[r²SCAN] Fe₂LaSi(112̄0) slab (R3̄m), 8.1-Å-thick slab: mean distance to the nearest neighbour = 2.506 Å, distance between the film's outermost nuclei = 6.262 Å, shortest distance between two atoms = 2.364 Å
[r²SCAN] Ge9C (Imm2), (100) surface, 5.8 Å film: mean distance to the nearest neighbour = 2.269 Å, distance between the film's outermost nuclei = 4.825 Å, shortest distance between two atoms = 1.882 Å
[HSE06] In₃P₂As(100) slab (Pmn2₁), 8.4-Å-thick slab: mean distance to the nearest neighbour = 2.544 Å, distance between the film's outermost nuclei = 7.043 Å, shortest distance between two atoms = 2.517 Å
[r²SCAN] Al₆Ag₅(100) slab (C2/m), 9.3-Å-thick slab: mean distance to the nearest neighbour = 2.702 Å, distance between the film's outermost nuclei = 8.782 Å, shortest distance between two atoms = 2.613 Å
[HSE06] BaN₃Cl(010) slab (P2₁/m), 4.4-Å-thick slab: mean distance to the nearest neighbour = 1.851 Å, distance between the film's outermost nuclei = 3.788 Å, shortest distance between two atoms = 1.152 Å
[HSE06] ordered AlP₀.₅As₀.₂₅Sb₀.₂₅(112̄0) slab (P3m1), 10.0-Å-thick slab: mean distance to the nearest neighbour = 2.401 Å, distance between the film's outermost nuclei = 9.229 Å, shortest distance between two atoms = 2.287 Å
[r²SCAN] Al₃ZnCa₃Ge₂(101̄0) slab (P6̄2m), 12.1-Å-thick slab: mean distance to the nearest neighbour = 2.759 Å, distance between the film's outermost nuclei = 11.20 Å, shortest distance between two atoms = 2.608 Å
[r²SCAN] ZnAg₂Sc(110) slab (P4mm), 4.7-Å-thick slab: mean distance to the nearest neighbour = 2.757 Å, distance between the film's outermost nuclei = 2.966 Å, shortest distance between two atoms = 2.709 Å
[r²SCAN] Nb2NiGe2 (C2/m), (100) surface, 12.8 Å film: mean distance to the nearest neighbour = 2.463 Å, distance between the film's outermost nuclei = 12.24 Å, shortest distance between two atoms = 2.277 Å
[r²SCAN] GaAgAuSc(110) slab (F4̄3m), 6.9-Å-thick slab: mean distance to the nearest neighbour = 2.726 Å, distance between the film's outermost nuclei = 5.353 Å, shortest distance between two atoms = 2.695 Å
[r²SCAN] Sn₂InLa₆(101̄0) slab (P6̄2m), 7.5-Å-thick slab: mean distance to the nearest neighbour = 3.212 Å, distance between the film's outermost nuclei = 6.095 Å, shortest distance between two atoms = 3.141 Å
[r²SCAN] Hf4AlP (P4/mcc), (101) surface, 6.1 Å film: mean distance to the nearest neighbour = 2.656 Å, distance between the film's outermost nuclei = 4.634 Å, shortest distance between two atoms = 2.565 Å
[r²SCAN] Al₅Ru₆P(001) slab (Immm), 6.3-Å-thick slab: mean distance to the nearest neighbour = 2.493 Å, distance between the film's outermost nuclei = 4.484 Å, shortest distance between two atoms = 2.429 Å
[r²SCAN] In₆TiSc₅(001) slab (Immm), 19.9-Å-thick slab: mean distance to the nearest neighbour = 3.085 Å, distance between the film's outermost nuclei = 17.95 Å, shortest distance between two atoms = 3.019 Å
[r²SCAN] AlFeCu₂O₄(101̄0) slab (P3̄m1), 9.8-Å-thick slab: mean distance to the nearest neighbour = 1.852 Å, distance between the film's outermost nuclei = 9.506 Å, shortest distance between two atoms = 1.817 Å
[r²SCAN] TiZrC(110) slab (C2/m), 12.2-Å-thick slab: mean distance to the nearest neighbour = 2.132 Å, distance between the film's outermost nuclei = 11.30 Å, shortest distance between two atoms = 2.021 Å